Computed values

an extra Ti atom in amorphous HfSiO4, charge +3, mean over cells / HSE06 on r2SCAN geometries (remark: not checked against measurements; a learned potential made the glass) / Em for migration 10 Å away from the lowest-energy site: 2.44 eV
an extra Co atom in amorphous Y2O3, charge 0, mean over cells / HSE06 on r2SCAN geometries (remark: not checked against measurements; a learned potential made the glass) / Em for migration 10 Å away from the lowest-energy site: 2.51 eV
single interstitial Y atom in a-LaAlO3, total charge +3, sample mean over the set of cells / r2SCAN+rVV10 on r2SCAN geometries (remark: not checked against measurements; a learned potential made the glass) / Em for migration 10 Å away from the lowest-energy site: 3.64 eV
single interstitial Al atom in a-Ta2O5, total charge +3, sample mean over the set of cells / DFT-r2SCAN (remark: not checked against measurements; a learned potential made the glass) / Em for migration 10 Å away from the lowest-energy site: 2.48 eV
single interstitial Ga atom in a-Ta3N5, total charge +3, sample mean over the set of cells / r2SCAN+rVV10 on r2SCAN geometries (remark: not checked against measurements; a learned potential made the glass; a lower path may be missing) / Em for migration 10 Å away from the lowest-energy site: 3.46 eV
single interstitial Sr atom in a-Si2N2O, total charge 0, sample mean over the set of cells / DD-PBE0 on r2SCAN geometries (remark: not checked against measurements; a learned potential made the glass; the guest binds to a flaw of the glass in some cells; a lower path may be missing; the glass settles at the lowest site, which raises the barrier) / Em for migration 10 Å away from the lowest-energy site: 4.24 eV
single interstitial K atom in a-ZnSnO3, total charge +1, sample mean over the set of cells / DD-PBE0 on r2SCAN geometries (remark: not checked against measurements; a learned potential made the glass) / Em for migration 10 Å away from the lowest-energy site: 2.65 eV
an extra Ni atom in amorphous SiOₓ with x = 1.5, charge 0, mean over cells / DFT-r2SCAN (remark: not checked against measurements; the glass is a bond-switching model) / Em for migration 10 Å away from the lowest-energy site: 1.85 eV
Sr interstitial in a-SiBCN with 8% H, total charge 0, sample mean over the set of cells / DFT-r2SCAN (remark: not checked against measurements; the glass is a bond-switching model; the guest binds to a flaw of the glass in some cells) / Em for migration 10 Å away from the lowest-energy site: 2.54 eV
single interstitial Zn atom in a-HfO2, total charge +2, sample mean over the set of cells / HSE06 on r2SCAN geometries (remark: not checked against measurements; a learned potential made the glass) / Em for migration 10 Å away from the lowest-energy site: 2.65 eV
an extra Ni atom in amorphous GeO2, charge +2, mean over cells / r2SCAN+rVV10 on r2SCAN geometries (remark: not checked against measurements; a learned potential made the glass) / Em for migration 10 Å away from the lowest-energy site: 1.58 eV
an extra Ag atom in amorphous Zr2Al2O7, charge +1, mean over cells / HSE06 on r2SCAN geometries (remark: not checked against measurements; a learned potential made the glass) / Em for migration 10 Å away from the lowest-energy site: 2.29 eV